crystal, symmetry, method, bulk modulus B0 [GPa]
Sr2OPo, P4/nmm, DFT-r2SCAN, 44
BeAg2VSe4, I-4, MACE-MPA-0 (machine-learned potential), 49